Simulation summary

| compound | system | method | remark | ferroelectric modulation of the electron barrier height (polarisation away from minus towards the electrode) [eV] |
|---|---|---|---|---|
| (001)-oriented polar orthorhombic Hf0.5Zr0.5O2 (space group Pca2_1) between short-circuited (111)-oriented molybdenum electrodes | 8 cation planes thick, ordered alloy, bcc Mo strained to fit the film, abrupt single-domain model, polarization counted from cubic fluorite | LDA on r²SCAN+rVV10 geometries | the same calculation in r2SCAN+rVV10 missed its lab check; the electrode is strained by up to 6.3%; an electrode reconstructed; includes any change in the interface's bonding | -1.02 |
| (001)-oriented polar orthorhombic HfO2 (space group Pca2_1) between short-circuited titanium-terminated TiN(111) electrodes | 8 cation planes thick, rock-salt TiN strained to fit the film, abrupt single-domain model, polarization counted from cubic fluorite, with 1/2 O added for each outermost cation at its top interface, at the top electrode | TASK on r²SCAN+rVV10 geometries | the same calculation in r2SCAN+rVV10 missed its lab check; includes any change in the interface's bonding | 0.20 |